Compound	Space group	System	Method	Result
WRb₂F₇	Pmn2₁, orthorhombic	-	DFT-HSE06	theoretical least direct gap 2.09 eV
IrSrSi	P2₁3, cubic	193Ir Mössbauer spectrum	DFT-r2SCAN	isomer shift against Ir metal (Ir) 1.62 mm/s
In₃AuPd₄	P4/mmm, tetragonal	-	DFT-r2SCAN	permittivity at 633 nm (ε1) -6.3; permittivity at 633 nm (ε2) 5.8
AlNiLa₂O₆	C2/m, monoclinic	-	r2SCAN+U	magnetisation 0.10 T